First-principles data

compound  space group  case  theory  remark  result  measured
cubic BiAuSrBa  F-43m  -  r²SCAN and r²SCAN+rVV10  signs depend on the cell's orientation  r41 Pockels coefficient 1.10 pm/V  -
rhombohedral RuAgSr<sub>2</sub>O<sub>6</sub>  R3  -  r2SCAN meta-GGA  -  centroid of the phonon DOS 271 1/cm; Θ<sub>D</sub> from the first moment of the phonon DOS 519 K; largest gap in the vibrational density of states (VDOS) 34 1/cm; energy of zero-point lattice vibrations 50.4 meV atom⁻¹; constant-volume specific heat capacity at 298 K 0.438 kJ/(kg K)  -
B-type yttria  -  -  r2SCAN meta-GGA  -  maximum polar LO phonon wavenumber 644 1/cm  -
Fe6GaSi  P4/mmm  -  r2SCAN meta-GGA  -  Fe phonon band center 217 1/cm; Ga phonon band center 192 1/cm; Si phonon band center 290 1/cm  -
Li4Ba3Sb4  Immm  electrons  HSE06 + SOC  -  thermoelectric power at 600 K and a carrier density of 1e+18 cm⁻³ -7 uV/K; thermoelectric power at 600 K and a carrier density of 1e+19 cm⁻³ -27 uV/K; thermoelectric power at 600 K and a carrier density of 1e+20 cm⁻³ -112 uV/K  -
tetragonal BeSO<sub>4</sub> (beryllium sulphate)  I-4  n-type carriers  r²SCAN + SOC  -  thermoelectric power at 900 K and a carrier density of 1e+18 cm⁻³ -570 uV/K; thermoelectric power at 900 K and a carrier density of 1e+19 cm⁻³ -372 uV/K; thermoelectric power at 900 K and a carrier density of 1e+20 cm⁻³ -185 uV/K  -
orthorhombic BiCa<sub>4</sub>NTe  Cmcm  T/K = 300  r²SCAN+rVV10  -  heat-carrier mean free path (median) 51 nm; κ-weighted median phonon speed 2.2 km s⁻¹; median phonon lifetime (heat-carrying modes) 19 ps  -
trigonal IrRhLaO<sub>6</sub>  P-31c  T/K = 600  r2SCAN meta-GGA  -  κ<sub>L</sub> 2.6 W/mK; lattice thermal conductivity without isotope scattering 2.6 W/mK; κ<sub>L</sub> at 100 nm grain size 2.3 W/mK; lattice component of thermal diffusivity 0.91 mm²/s; volumetric specific heat at constant volume 2.85 MJ/(m³ K); anharmonic phonon linewidth as a percentage of phonon frequency (weighted by heat capacity) 2.7  -
orthorhombic Cu<sub>3</sub>Si (tricopper silicide)  Pmmn  -  r2SCAN meta-GGA  -  resistivity ρ at 300 K 6.2 μΩ-cm  Cu3Si (phase not stated): resistivity 53 μΩ cm (film, 293 K)
triclinic CuCd<sub>2</sub>P<sub>2</sub>O<sub>8</sub>  P-1  T/K = 600  r2SCAN meta-GGA  -  κ<sub>L</sub> ∥ a (within one 100 nm grain) 1.8 W/mK; intragrain lattice thermal conductivity along b for a grain size of 100 nm 1.6 W/mK; intragranular κ<sub>lat</sub> along the c axis (grain size 100 nm) 1.6 W/mK  -
rhombohedral In<sub>3</sub>Se<sub>4</sub>  R-3m  T/K = 300  r²SCAN+rVV10  -  median v<sub>g</sub> of heat-carrying phonons along the direction of lowest κ 1.4 km s⁻¹; median lifetime of the phonons responsible for heat conduction along the hardest heat-flow direction 59 ps  -
CaTiF6  Fm-3m  holes  HSE06 + SOC  The holes are so heavy that they may hop rather than move in bands, which the calculation assumes  thermoelectric power at 300 K and a carrier density of 1e+18 cm⁻³ 836 uV/K; thermoelectric power at 300 K and a carrier density of 1e+19 cm⁻³ 638 uV/K; thermoelectric power at 300 K and a carrier density of 1e+20 cm⁻³ 440 uV/K; thermoelectric power at 300 K and a carrier density of 1e+21 cm⁻³ 241 uV/K  -